{"compound": "monoclinic hafnium oxide", "space_group": "P21/c, monoclinic", "system": "neutral oxygen vacancy (V_O) (3-fold site), 24-atom cell, Hf-rich", "method": "PET-OMat-S+D3(BJ) (machine-learned potential)", "defect formation energy [eV]": 1.25}